According to revM06, CsRbHgTe [P4222] has a theoretical band gap of 3.77 eV.
According to rVV10, a neutral Pt vacancy defect (site 1 of 4) in ordered PtS1.25Te0.75 [#6] (relative to the pure elements, supercell of 24 atoms) has a defect formation energy of 2.48 eV.
According to SOGGA, Ga2Ni4La3 [#12] has a density of states within about 0.4 eV of the Fermi energy of 0.782 states/eV per atom.
At the DFT-PBEsol level, a neutral O interstitial in ordered Sc0.25In0.5Al0.25N [#166] (relative to the pure elements, supercell of 32 atoms) shows a defect formation energy of 0.42 eV.
At the DFT-PBEsol level, a CuCa3N2O(110) slab [#123] (7.4 Å thick film) shows a specific surface energy of 0.70 J/m².
According to B1WC, a P substitutional on Se in ScFrSe2 [#194] (site fraction 1/16) has a theoretical largest eigenvalue gap in the neighborhood of the Fermi level of 1.456 eV, a theoretical energy gap between occupied and unoccupied states of 0.000 eV, a net spin magnetisation per cell of 1 μB and a maximum local spin moment of 0.244 μB.
At the DFT-r2SCAN level, a neutral P vacancy (site 5 of 6) in Al7P6As [R3m] (56-atom cell, from the pure elements) shows a defect formation energy of 4.53 eV.
According to DFT-HSE06, a neutral Te vacancy defect (next to 6 Ge) in ordered Sn0.5Ge0.5S0.25Te0.75 [#160] (relative to the pure elements, supercell of 32 atoms) (remark: doubtful: it includes the strain energy of another functional's geometry) has a defect formation energy of 2.11 eV.